Within mBEEF, TiW₂Pt (space group Ama2, #40) is found to have a density of states within about 0.2 eV of the Fermi level of 0.880 states/eV per atom.

In the lab, YLa (phase not stated) shows a band gap of 0 eV (a metal, no gap). YLa (space group P-3m1) was studied in HSE06, where its theoretical band gap equals 0.00 eV.